DFT results

Crystal  Symmetry  System  Functional  Remark  Result
ZnSc2O4  Fd-3m  scandium monovacancy (VSc)  r2SCAN with HSE06 band edges  -  PL FWHM (300 K, electron capture, initial charge -2) 0.65 eV
monoclinic HfO2  P21/c  barium–tantalum defect pair (BaHf–TaHf)  r²SCAN  the host may rearrange around Ba_Hf–Ta_Hf(+2); a lower state of Ba_Hf–Ta_Hf(+2) may be missing; the host may rearrange around Ba_Hf–Ta_Hf(+1)  (+2/+1) CTL above the VBM -0.08 eV